First-principles data

formula & symmetry & system & method & remark & result \\
\hline
galena (PbS) & - & $\mathrm{O_{S}}$ defect, atoms exchanged with reservoirs of the pure elements & rev-vdW-DF2 with HSE06 band edges & not checked against measurements & formation energy with the Fermi level at midgap -0.48 eV; equilibrium charge state for a mid-gap Fermi level 0.00 e \\
YAl$_{3}$N$_{4}$ & Cm & $\mathrm{Mn_{Al}}$ defect, ordered alloy, Wyckoff position 2a, coordinated by 4 N at an average distance of 1.95 Å, chemical potentials referenced to the elemental phases & rev-vdW-DF2 with HSE06 band edges & not checked against measurements & formation energy with the Fermi level at midgap 2.74 eV; equilibrium charge state for a mid-gap Fermi level 0.00 e \\
zinc-blende BP & F-43m & $\mathrm{Sr_{B}}$ defect, atoms exchanged with reservoirs of the pure elements & r2SCAN with HSE06 band edges & not converged with the cell's size; not checked against measurements & formation energy with the Fermi level at midgap 7.68 eV; equilibrium charge state for a mid-gap Fermi level 0.00 e \\
ferroelectric LiTaO$_{3}$ & R3c & $\mathrm{Cd_{Li}}$ defect, atoms exchanged with reservoirs of the pure elements & HSE & not checked against measurements & formation energy with the Fermi level at midgap 2.15 eV; equilibrium charge state for a mid-gap Fermi level 1 e; E$_{f}$(q = +1, E$_{F}$ = E$_{VBM}$) -0.56 eV \\